First-principles data

Formula  Case  Theory  Remark  Result
aqueous cleavage of the Si-O bond of Si(OSiH3)F2-OSiH3 (a cluster model of SiO2) by water (helped by NH4⁺)  3 extra explicit H2O, [etchant] = 1 M, associative pathway  r2SCAN-D4/SMD//B3LYP-D4  this method missed its lab check  relative Gibbs energy of the pre-reactive complex (25 °C, separated reactants as zero) 32.6 kJ mol⁻¹; G_rel of the 1st TS (forming Si–O bond, 25 °C, zero at separated reactants) 45.4 kJ mol⁻¹; G(first intermediate, adduct) − G(separated reactants) at 25 °C 37.0 kJ mol⁻¹; ΔG‡(TS2, H transfer) measured from the separated reactants at 25 °C 34.9 kJ mol⁻¹; relative Gibbs energy of the adduct INT2 (25 °C, separated reactants as zero) 30.7 kJ mol⁻¹; G(INT3, adduct) − G(separated reactants) at 25 °C 44.1 kJ mol⁻¹
aqueous oxidation of the Si-H bond of SiH(SiH3)2-H (a cluster model of silicon) by H2O2 with HCl  3 extra explicit H2O, preassociated etchant at 1 mol/L, concerted oxidation  DLPNO-CCSD(T)/CBS//B3LYP-D4 plus ωB97M-V/SMD solvation  this method missed its lab check  relative Gibbs energy of the pre-reactive complex (25 °C, separated reactants as zero) 33.6 kJ mol⁻¹; Gibbs energy of the transition state relative to the separated reactants (Si-O forms, H-O forms, Si-H breaks, O-O breaks and H transfer, 25 °C) 127.6 kJ/mol; G(product complex) − G(separated reactants) at 25 °C -406.0 kJ mol⁻¹
wet-etch reaction in which liquid water breaks the Si-Si bond of silicon modeled as a Si(SiH3)2(OH)-SiH3 cluster  associative mechanism, in pure water, 6 extra water molecules treated explicitly  PBE0-D3(BJ)/SMD//B3LYP-D4  this method missed its lab check  relative Gibbs energy of the pre-reactive complex (25 °C, separated reactants as zero) 8.6 kJ mol⁻¹; Gibbs free energy of the first transition state (Si-O bond formation and 2 H transfers) relative to the separated reactants at 25 °C 84.5 kJ mol⁻¹; G(first intermediate, adduct) − G(separated reactants) at 25 °C 81.4 kJ mol⁻¹; ΔG(TS2) vs. separated reactants (Si-Si breaks, H transfer, 25 °C) 87.7 kJ mol⁻¹; Gibbs energy of the 2nd intermediate with respect to the infinitely separated reactants at 25 °C (bond ruptured, new group attached to the centre) 78.6 kJ mol⁻¹; G(product complex) − G(separated reactants) at 25 °C -55.6 kJ mol⁻¹
the aqueous oxidation of the Si-Si bond of SiH(OH)-SiH2 in the ring SiH(OH)(SiH2)3 (a cluster model of amorphous silicon) by peracetic acid  3 further explicit waters, etchant at 1 mol/L, multistep oxidation  r2SCAN-D4/SMD//B3LYP-D4  this method missed its lab check  relative Gibbs energy of the pre-reactive complex (25 °C, separated reactants as zero) 20.4 kJ mol⁻¹; G(adduct intermediate) − G(separated reactants) at 25 °C 44.0 kJ mol⁻¹; ΔG‡ of TS2 measured from the separated reactants at 25 °C (Si–O formation with Si–Si and O–O scission) 38.7 kJ mol⁻¹; G(product complex) − G(separated reactants) at 25 °C -526.8 kJ mol⁻¹
aqueous cleavage of the Sb-O bond of Sb(OH)2-OSb(OH)2 (a cluster model of the native oxide of a III-V compound of Sb) by water  associative mechanism, in pure water, 3 extra water molecules treated explicitly  ωB97M-V/C-PCM//B3LYP-D4  this method missed its lab check  relative Gibbs energy of the pre-reactive complex (25 °C, separated reactants as zero) 19.1 kJ mol⁻¹; G_rel of the 1st TS (forming Sb–O bond, 25 °C, zero at separated reactants) 23.1 kJ mol⁻¹; G(first intermediate, adduct) − G(separated reactants) at 25 °C 12.0 kJ mol⁻¹; relative Gibbs energy of the adduct INT2 (25 °C, separated reactants as zero) 60.8 kJ mol⁻¹; ΔG(separated reactants → TS3) at 25 °C with 2 H transfers in TS3 73.0 kJ mol⁻¹; G(INT3, adduct) − G(separated reactants) at 25 °C 22.2 kJ mol⁻¹
the aqueous cleavage of the Si-N bond of Si(CH2SiH3)(OH)2-NHSiH3 (a cluster model of SiCN) by water (helped by H3PO4)  3 further explicit waters, etchant at 1 mol/L, associative path  r2SCAN-D4/SMD//B3LYP-D4  this method missed its lab check  relative Gibbs energy of the pre-reactive complex (25 °C, separated reactants as zero) 17.2 kJ mol⁻¹; G_rel of the 1st TS (forming Si–O bond, 25 °C, zero at separated reactants) 38.7 kJ mol⁻¹; G(first intermediate, adduct) − G(separated reactants) at 25 °C 25.4 kJ mol⁻¹; relative Gibbs energy of the adduct INT2 (25 °C, separated reactants as zero) 16.4 kJ mol⁻¹; free energy at 25 °C of the third activated complex (cleavage of the Si-N bond) with the separated reactants taken as zero 20.4 kJ mol⁻¹; G(product complex) − G(separated reactants) at 25 °C -41.5 kJ mol⁻¹
aqueous reaction of water with the SiGeSn model cluster Si(OH)3-SnH3 that breaks the Si–Sn bond  associative mechanism, in pure water, 3 extra water molecules treated explicitly  r2SCAN-D4/SMD//B3LYP-D4  this method missed its lab check  relative Gibbs energy of the pre-reactive complex (25 °C, separated reactants as zero) 5.6 kJ mol⁻¹; G_rel of the 1st TS (forming Si–O bond, 25 °C, zero at separated reactants) 54.3 kJ mol⁻¹; G(first intermediate, adduct) − G(separated reactants) at 25 °C 41.8 kJ mol⁻¹; Gibbs free energy change ΔG on going from the separated reactants to the second TS (Si–Sn scission) at 25 °C 52.1 kJ mol⁻¹; Gibbs energy of the 2nd intermediate with respect to the infinitely separated reactants at 25 °C (bond ruptured, new group attached to the centre) 16.8 kJ mol⁻¹; Gibbs energy of the third activated complex (Si-O bond forming) minus the summed Gibbs energies of the individual reactants at 25 °C 42.0 kJ mol⁻¹
the aqueous cleavage of the Ge-H bond of GeH(GeH3)2-H (a cluster model of germanium) by F⁻ with NH4⁺  3 further explicit waters, etchant at 1 mol/L, its parts already together, direct path with no adduct  r2SCAN-D4/SMD//B3LYP-D4  this method missed its lab check  relative Gibbs energy of the pre-reactive complex (25 °C, separated reactants as zero) 27.1 kJ mol⁻¹; Gibbs energy of the activated complex minus that of the isolated reactants at 25 °C (Ge–F formation and Ge–H rupture with transfer of hydrogen) 135.8 kJ mol⁻¹; G(product complex) − G(separated reactants) at 25 °C 43.9 kJ mol⁻¹
aqueous cleavage of the Si-O bond of Si(C3H7)(OH)2-OSiH3 (a cluster model of a low-k film or a silane's monolayer) by HF2⁻  3 extra explicit H2O, [etchant] = 1 M, associative pathway  r2SCAN-D4/SMD//B3LYP-D4  this method missed its lab check  relative Gibbs energy of the pre-reactive complex (25 °C, separated reactants as zero) 7.8 kJ mol⁻¹; G_rel of the 1st TS (forming Si–F bond, 25 °C, zero at separated reactants) 55.0 kJ mol⁻¹; G(adduct intermediate) − G(separated reactants) at 25 °C 42.5 kJ mol⁻¹; Gibbs energy of the Si–O cleavage/H-transfer transition state TS2 at 25 °C relative to the reactants at infinite separation 52.4 kJ mol⁻¹; G(product complex) − G(separated reactants) at 25 °C 9.4 kJ mol⁻¹
hydrolytic Si–N scission by liquid H2O in a Si(OH)3-NH2 cluster representing silicon nitride  associative mechanism, in pure water, 6 extra water molecules treated explicitly  PBE0-D3(BJ)/SMD//B3LYP-D4  this method missed its lab check  relative Gibbs energy of the pre-reactive complex (25 °C, separated reactants as zero) -0.1 kJ mol⁻¹; G_rel of the 1st TS (forming Si–O bond, 25 °C, zero at separated reactants) 33.3 kJ mol⁻¹; G(first intermediate, adduct) − G(separated reactants) at 25 °C 28.3 kJ mol⁻¹; relative Gibbs energy of the adduct INT2 (25 °C, separated reactants as zero) 39.4 kJ mol⁻¹; G(INT3, adduct) − G(separated reactants) at 25 °C -12.8 kJ mol⁻¹; ΔG_TS4 relative to the sum of the isolated reactants (Si-N scission, T = 25 °C) 4.0 kJ mol⁻¹
aqueous cleavage of the Si-O bond of Si(OH)2-O in the ring Si(OH)2O(Si(OH)2O) (a cluster model of strained SiO2) by F⁻  3 extra explicit H2O, [etchant] = 1 M, associative pathway  LC-ωPBE-D3(BJ)/SMD//B3LYP-D4  this method missed its lab check  relative Gibbs energy of the pre-reactive complex (25 °C, separated reactants as zero) 2.5 kJ mol⁻¹; G_rel of the 1st TS (forming Si–F bond, 25 °C, zero at separated reactants) 27.4 kJ mol⁻¹; G(adduct intermediate) − G(separated reactants) at 25 °C -31.9 kJ mol⁻¹; Gibbs free energy change ΔG on going from the separated reactants to the second TS (Si–O scission) at 25 °C -22.8 kJ mol⁻¹; G(product complex) − G(separated reactants) at 25 °C -61.6 kJ mol⁻¹
attack by HF(aq) on the SiON model cluster Si(NH2)(OH)2-OSiH3 with rupture of the Si–O bond  3 extra explicit H2O, [etchant] = 1 M, associative pathway  DLPNO-CCSD(T)/CBS//B3LYP-D4 plus ωB97M-V/SMD solvation  this method missed its lab check  relative Gibbs energy of the pre-reactive complex (25 °C, separated reactants as zero) 10.6 kJ mol⁻¹; G_rel of the 1st TS (forming Si–F bond, 25 °C, zero at separated reactants) 16.6 kJ mol⁻¹; G(first intermediate, adduct) − G(separated reactants) at 25 °C -45.9 kJ mol⁻¹; free energy of the second transition state (formation of the Si–O bond) relative to the isolated reactants at 25 °C 3.3 kJ mol⁻¹; relative Gibbs energy of the adduct INT2 (25 °C, separated reactants as zero) 2.2 kJ mol⁻¹; ΔG(separated reactants → TS3) at 25 °C with 3 H transfers in TS3 43.6 kJ mol⁻¹
aqueous reaction of water with the SiO2 model cluster Si(OH)3-OSiF3 that breaks the Si–O bond  associative mechanism, in pure water, 3 extra water molecules treated explicitly  r2SCAN-D4/SMD//B3LYP-D4  this method missed its lab check  relative Gibbs energy of the pre-reactive complex (25 °C, separated reactants as zero) 2.3 kJ mol⁻¹; G_rel of the 1st TS (forming Si–O bond, 25 °C, zero at separated reactants) 39.0 kJ mol⁻¹; G(first intermediate, adduct) − G(separated reactants) at 25 °C 26.4 kJ mol⁻¹; relative Gibbs energy of the adduct INT2 (25 °C, separated reactants as zero) 41.3 kJ mol⁻¹; free energy at 25 °C of the third activated complex (cleavage of the Si-O bond) with the separated reactants taken as zero 64.8 kJ mol⁻¹; G(product complex) − G(separated reactants) at 25 °C 13.5 kJ mol⁻¹
aqueous cleavage of the Si-H bond of SiH(SiH3)2-H (a cluster model of silicon) by water (helped by F⁻)  3 extra explicit H2O, [etchant] = 1 M, associative pathway  ωB97M-V/C-PCM//B3LYP-D4  this method missed its lab check  relative Gibbs energy of the pre-reactive complex (25 °C, separated reactants as zero) 34.6 kJ mol⁻¹; Gibbs free energy of the first transition state (Si-O bond formation and 2 H transfers) relative to the separated reactants at 25 °C 92.1 kJ mol⁻¹; G(adduct intermediate) − G(separated reactants) at 25 °C 87.4 kJ mol⁻¹; G_rel of TS2 (Si-H scission, 2 H transfers, T = 25 °C, isolated reactants as zero) 112.6 kJ mol⁻¹; G(product complex) − G(separated reactants) at 25 °C -23.9 kJ mol⁻¹
wet-etch reaction in which aqueous HF2⁻ breaks the Si-Si bond of silicon modeled as a SiH2(SiH3)-SiH3 cluster  3 extra explicit H2O, [etchant] = 1 M, associative pathway  ωB97M-V/C-PCM//B3LYP-D4  this method missed its lab check  relative Gibbs energy of the pre-reactive complex (25 °C, separated reactants as zero) 35.4 kJ mol⁻¹; Gibbs free energy of the first transition state (Si-F bond formation and 2 H transfers) relative to the separated reactants at 25 °C 74.9 kJ mol⁻¹; G(first intermediate, adduct) − G(separated reactants) at 25 °C 64.7 kJ mol⁻¹; Gibbs energy of the 2nd intermediate with respect to the infinitely separated reactants at 25 °C (bond ruptured, new group attached to the centre) 96.9 kJ mol⁻¹; free energy of the third intermediate, with the bond cleaved and a new group attached to the centre, with respect to the isolated reactants at 25 °C 105.6 kJ mol⁻¹; relative Gibbs energy of TS4 (2 H transfers, 25 °C, separated reactants taken as zero) 103.8 kJ mol⁻¹
the aqueous cleavage of the Si-O bond of Si(OH)3-OSiH3 (a cluster model of SiO2) by H2O2 (keeping its O-O bond)  3 further explicit waters, etchant at 1 mol/L, associative path  DLPNO-CCSD(T)/CBS//B3LYP-D4 plus ωB97M-V/SMD solvation  this method missed its lab check  relative Gibbs energy of the pre-reactive complex (25 °C, separated reactants as zero) 25.1 kJ mol⁻¹; G(adduct intermediate) − G(separated reactants) at 25 °C 87.3 kJ mol⁻¹; Gibbs energy of the Si–O cleavage/H-transfer transition state TS2 at 25 °C relative to the reactants at infinite separation 98.2 kJ mol⁻¹; G(product complex) − G(separated reactants) at 25 °C 52.6 kJ mol⁻¹
wet-etch reaction in which liquid water breaks the Si-Si bond of silicon modeled as a SiH2(OH)-SiH2SiH3 cluster  pure water, 3 explicit water molecules added, direct reaction, no adduct formed  PBE0-D3(BJ)/SMD//B3LYP-D4  this method missed its lab check  relative Gibbs energy of the pre-reactive complex (25 °C, separated reactants as zero) 10.1 kJ mol⁻¹; free energy of the first transition state (Si–O bond formation, Si–Si bond breaking and hydrogen transfer) with respect to the isolated reactants at 25 °C 91.4 kJ mol⁻¹; Gibbs free energy of the intermediate (bond cleaved, new group on the central atom) relative to the separated reactants at 25 °C 66.2 kJ mol⁻¹; Gibbs free energy change from the isolated reactants to the second transition state (involving 2 H transfers) at 25 °C 67.1 kJ mol⁻¹; G(product complex) − G(separated reactants) at 25 °C -65.4 kJ mol⁻¹
reaction of the F⁻ anion with Ge(OH)3–OGe(OH)3 (model compound for GeO2) that cleaves the Ge–O linkage in water  3 extra explicit H2O, [etchant] = 1 M, associative pathway  ωB97M-V/C-PCM//B3LYP-D4  this method missed its lab check  relative Gibbs energy of the pre-reactive complex (25 °C, separated reactants as zero) -10.8 kJ mol⁻¹; G_rel of the 1st TS (forming Ge–F bond, 25 °C, zero at separated reactants) -1.4 kJ mol⁻¹; G(adduct intermediate) − G(separated reactants) at 25 °C -29.0 kJ mol⁻¹; Gibbs free energy change ΔG on going from the separated reactants to the second TS (Ge–O scission) at 25 °C 33.3 kJ mol⁻¹; G(product complex) − G(separated reactants) at 25 °C -9.3 kJ mol⁻¹
the aqueous cleavage of the Hf-O bond of Hf(OH)3-OHf(OH)3 (a cluster model of HfO2) by OH⁻  3 further explicit waters, etchant at 1 mol/L, hydrolysis  LC-ωPBE-D3(BJ)/SMD//B3LYP-D4  this method missed its lab check; includes the metal's uptake of water; the metal may hold too few waters; forms with a further bridge, which can be much lower, were left out  relative Gibbs energy of the pre-reactive complex (25 °C, separated reactants as zero) -142.3 kJ mol⁻¹; activation free energy ΔG‡ for breaking the Hf-O bond at 25 °C (referenced to infinitely separated reactants) -86.3 kJ mol⁻¹; G(product complex) − G(separated reactants) at 25 °C -87.6 kJ mol⁻¹
aqueous oxidation of the Ge-Ge bond of Ge(GeH3)(SiH3)(OH)-GeH3 (a cluster model of SiGe) by HO2⁻  concerted oxidation with 3 additional explicit waters, etchant concentration 1 mol L⁻¹  ωB97M-V/SMD//B3LYP-D4  this method missed its lab check  relative Gibbs energy of the pre-reactive complex (25 °C, separated reactants as zero) 11.3 kJ mol⁻¹; Gibbs energy of the transition state relative to the separated reactants (2 Ge-O bonds form, Ge-Ge breaks, O-O breaks and H transfer, 25 °C) 82.3 kJ/mol; G(product complex) − G(separated reactants) at 25 °C -345.3 kJ mol⁻¹
the aqueous oxidation of the In-As bond of In(OH)2(H2O)-AsH2 (a cluster model of InAs) by H2O2  3 further explicit waters, etchant at 1 mol/L, multistep oxidation  ωB97M-V/C-PCM//B3LYP-D4  this method missed its lab check; includes the metal's uptake of water; the metal may hold too few waters  relative Gibbs energy of the pre-reactive complex (25 °C, separated reactants as zero) -20.1 kJ mol⁻¹; Gibbs energy of the first intermediate relative to the separated reactants (with the bond whole and no new group other than water on the metal after the oxidant has split, 25 °C) -225.7 kJ/mol; Gibbs free energy change from the isolated reactants to the second transition state (involving 2 H transfers) at 25 °C -216.8 kJ mol⁻¹; Gibbs energy of the second intermediate relative to the separated reactants (with the bond whole and no new group other than water on the metal after the oxidant has split, 25 °C) -256.8 kJ/mol; free energy at 25 °C of the third activated complex (cleavage of the In-As bond) with the separated reactants taken as zero -234.9 kJ mol⁻¹; G(product complex) − G(separated reactants) at 25 °C -288.2 kJ mol⁻¹
aqueous hydrolysis of the Si-O bond of Si(NHSiH3)2(OH)-OSiH3 (SiON cluster model) assisted by H3PO4  3 extra explicit H2O, [etchant] = 1 M, associative pathway  PBE0-D3(BJ)/SMD//B3LYP-D4  this method missed its lab check  relative Gibbs energy of the pre-reactive complex (25 °C, separated reactants as zero) 30.3 kJ mol⁻¹; G_rel of the 1st TS (forming Si–O bond, 25 °C, zero at separated reactants) 67.0 kJ mol⁻¹; G(first intermediate, adduct) − G(separated reactants) at 25 °C 33.4 kJ mol⁻¹; relative Gibbs energy of the adduct INT2 (25 °C, separated reactants as zero) 33.2 kJ mol⁻¹; G(INT3, adduct) − G(separated reactants) at 25 °C 51.5 kJ mol⁻¹; ΔG_TS4 relative to the sum of the isolated reactants (Si-O scission, T = 25 °C) 63.3 kJ mol⁻¹
aqueous-phase oxidation of GeF3-SiH3 (a cluster representing SiGe) at the Ge-Si bond by the HO2⁻ ion  1 M etchant, +3 explicit H2O, multi-step oxidation  PBE0-D3(BJ)/SMD//B3LYP-D4  this method missed its lab check  relative Gibbs energy of the pre-reactive complex (25 °C, separated reactants as zero) 25.3 kJ mol⁻¹; free energy of the bond-cleaved intermediate (no replacement group bound) with respect to the isolated reactants at 25 °C -121.3 kJ mol⁻¹; Gibbs energy of the second transition state relative to the separated reactants (Ge-O forms and O-O breaks, 25 °C) -65.1 kJ/mol; G(product complex) − G(separated reactants) at 25 °C -490.1 kJ mol⁻¹
the aqueous cleavage of the Si-C bond of Si(OH)2F-CH2SiH3 (a cluster model of SiC or SiCO) by water  3 further explicit waters, in pure water, associative path  ωB97M-V/SMD//B3LYP-D4  this method missed its lab check  relative Gibbs energy of the pre-reactive complex (25 °C, separated reactants as zero) 10.5 kJ mol⁻¹; G(adduct intermediate) − G(separated reactants) at 25 °C 83.1 kJ mol⁻¹; Gibbs free energy change from the separate reactants to transition state 2 (Si–C bond rupture with 3 H transfers) at 25 °C 171.8 kJ mol⁻¹; G(product complex) − G(separated reactants) at 25 °C -65.0 kJ mol⁻¹